Simulation summary

formula & symmetry & case & method & remark & result \\
\hline
Y adatom on a free-standing 1H-WS$_2$ monolayer containing a single top-layer S vacancy & - & - & rev-vdW-DF2 on r2SCAN+rVV10 geometries & the same calculation in r2SCAN+rVV10 missed its lab check & binding energy (at its deepest site, against the free atom, positive if bound) 5.18 eV; energy relative to the free atom (at the transition state for passing through) 2.76 eV; energy relative to an adatom on the pristine sheet (at its deepest site) -3.25 eV; energy relative to an adatom on the pristine sheet (at the transition state for passing through) 4.69 eV \\
amorphous mixed oxide of indium, gallium and zinc in the atomic proportions 4:2:3 & - & 12 non-hydroxyl O atoms (those within 4 Å of the defect) at interstitial H (charge -1; as a hydroxyl; nearest metals In at 2.6 Å, In at 2.8 Å, Zn at 2.8 Å, In at 2.9 Å and Zn at 3.0 Å) & DFT-r2SCAN & not checked against measurements; a learned potential made the glass; it may ionize in a larger cell; metals trap two of the electrons, and in HSE06 such forms are almost never as stable as charge +1; without the cell's charged background, about 0.2 eV higher per unit of positive charge & mean initial-state O 1s binding-energy shift (relative to the same atoms without the defect) -0.20 eV \\
rhombohedral IGZO & R3m & Zr at the Ga position, ordered structure, +1 charge state & DFT-HSE06 & its small supercell probably lowers the symmetry & distance from Zr to O (the 3 nearest O) 1.98 Å; stretching force constant between Zr and O (the 3 nearest O) 14.3 eV/Å²; distance from Zr to O (the 4th to 5th nearest O) 2.06 Å; stretching force constant between Zr and O (the 4th to 5th nearest O) 7.6 eV/Å² \\
tetragonal (P42/nmc) Hf0.5Zr0.5O2 with Y on 6.25% of the cation sites and Ta on 6.25% of the cation sites & - & stress-free, one quasi-random Hf14Zr14Y2Ta2O64 cell & r2SCAN+rVV10 & not checked against measurements & shortest edge of the pseudocubic cell 5.075 Å; middle edge of the pseudocubic cell 5.082 Å; longest edge of the pseudocubic cell 5.199 Å \\
elemental silicon-I & - & Ta interstitial, ground-state configuration along the migration path & DFT-PBEsol & the same calculation in r2SCAN missed its lab check & lowest principal value of the elastic dipole (positive if it expands the crystal) (charge 0) 2.5 eV; middle principal value of the elastic dipole (positive if it expands the crystal) (charge 0) 2.5 eV; highest principal value of the elastic dipole (positive if it expands the crystal) (charge 0) 3.1 eV \\
H$_2$O(ads) → OH(ads) + H(ads) on Ru(0001) at an O precoverage of 11.8 nm⁻² & - & A = 1.02 nm² & optB88-vdW//rev-vdW-DF2 & not checked against measurements; the layer rearranges into a higher form than its reference, and a lower one may exist & reaction energy (each species adsorbed separately) 0.92 eV \\
dissociative (e,2e) reaction of gas-phase AgBr yielding Ag⁺ and atomic Br & - & - & r2SCAN-D4//ωB97X-D3(BJ) & not checked against measurements; includes a large, rough spin-orbit shift & thermochemical threshold energy at 0 K 10.63 eV \\
gas-phase dissociative ionization e⁻ + TiCpCl → TiCp⁺ + Cl + 2 e⁻ & - & - & r2SCAN-D4//ωB97X-D3(BJ) & not checked against measurements & thermochemical threshold energy at 0 K 11.05 eV \\
dissociation step *CCCC → *CCC + *C on the (321) facet of Mo & - & - & r2SCAN+rVV10//rev-vdW-DF2 & not checked against measurements & reaction energy (each species adsorbed separately) -0.30 eV \\
bare Cu(111) & - & reaction Ru(tmm)(CO)3 → Ru(tmm)(CO)2* + CO* (Ru(tmm)(CO)3 = tricarbonyl(trimethylenemethane)ruthenium) at a full inhibitor layer of CF3COOH (bound by CF3COOH → C2O2F3* + ½ H2; 6.1 per nm²), 1.48 nm² cell & optB88-vdW//r2SCAN+rVV10 & not checked against measurements; a surface atom is drawn up, over an unknown barrier & reaction energy (from the separated reactants to the adsorbed products) 1.23 eV \\
α-cristobalite SiO$_2$(101) surface with 4.9 single silanol groups per nm² & - & F atom (in F2Si; bonded to Si; one of 2 alike) of reacted SiF2 (turned into F2HOSi (with OH from the slab, on Si)), coverage 0.61 × 10¹⁴ cm⁻² & r2SCAN ΔSCF on r2SCAN+rVV10 geometries & not checked against measurements; other products may be lower & core-level F 1s binding-energy shift (relative to F bonded to Si in gaseous SiF2) -0.80 eV; initial-state part of the F 1s shift (relative to F bonded to Si in gaseous SiF2) -0.10 eV; final-state (screening) part of the F 1s shift (relative to F bonded to Si in gaseous SiF2) -0.70 eV \\
Cu segregated to the Σ11 (113)[1$\bar{1}$0] symmetric tilt GB in face-centred cubic Rh & - & substitutional at Rh site, 8.35 solute atoms/nm² & DFT-r2SCAN & - & shortest Cu-Rh distance 2.48 Å; shortest Cu-Cu distance 2.69 Å; Bader charge of the Cu solute 0.21 e; expansion normal to the boundary, relative to the clean one -0.11 Å \\